Computed values

hybrid DFT (HSE06) gives monoclinic GaInAl₂N₄ (C2/m) (+0.75% uniaxial strain along [001]) a longest distance from Al to its first shell of neighbours of 2.196 Å and a mean transverse strain of -0.168 %.